Computed values

According to ωB97X-D3(BJ), gaseous SeEtCl (name: chloro(ethyl)selenium) has a Se–C interatomic distance (central atom to ligand) of 1.939 angstrom, a Se-Cl internuclear distance of 2.160 angstrom and a C–Se–Cl angle of 97 deg. According to PBE0-D3(BJ), gaseous SeMe(NCO) has an interatomic distance between the central selenium atom and the carbon atom of the ligand of 1.927 angstrom, an interatomic distance between the central selenium atom and the nitrogen atom of the ligand of 1.837 angstrom, an intrinsic atomic orbital charge on the central Se of 0.40 e and a net atomic charge of the central selenium atom by Bader partitioning of 0.56 e. At the ωB97X-D3(BJ) level, gaseous SeMeBr⁻ (doublet, anion of: bromo(methyl)selenium) shows a Se-C internuclear distance of 1.944 angstrom, a Se-Br internuclear distance of 2.943 angstrom and a Br–Se–C angle of 85 deg. According to ωB97X-D3(BJ), gaseous Se(CF3)2⁺ (doublet, cation of: bis(trifluoromethyl)selenium) has a Se–C interatomic distance (central atom to ligand) of 2.059 angstrom and a C–Se–C valence angle of 97 deg. At the PBE0-D3(BJ) level, gaseous SeMe(hmds) (hmds: bis(trimethylsilyl)amido) shows an interatomic distance between the central selenium atom and the carbon atom of the ligand of 1.939 angstrom, an interatomic distance between the central selenium atom and the nitrogen atom of the ligand of 1.864 angstrom, an intrinsic atomic orbital charge on the central Se of 0.31 e and a net atomic charge of the central selenium atom by Bader partitioning of 0.43 e. According to ωB97X-D3(BJ), gaseous Se(CF3)Cl (name: chloro(trifluoromethyl)selenium) has a Se-C internuclear distance of 1.959 angstrom, a Se-Cl internuclear distance of 2.140 angstrom and a C–Se–Cl angle of 96 deg. According to ωB97X-D3(BJ), gaseous Se(CF3)⁺ (triplet, cation of: (trifluoromethyl)selenium) has a Se-C internuclear distance of 2.071 angstrom.